Computed values

A Ga atom (bonded to 4 O; 3.82 Å from the defect) at an O vacancy (charge 0; the missing O was bonded to 2 Ga and 1 Zn; nearest metals Ga at 1.6 Å, Ga at 1.7 Å, Zn at 2.6 Å, Ga at 3.0 Å and Ga at 3.3 Å) in amorphous Ga-Zn oxide (Ga:Zn = 5:1) was studied in r2SCAN (remark: not checked against measurements; a learned potential made the glass; with the core hole its sign may differ), where its initial-state chemical shift of the Ga 1s binding energy from its mean in the defect-free film equals 0.08 eV and its initial-state contribution to the Ga 1s binding energy shift, referenced to the same atom with no defect present equals -0.10 eV.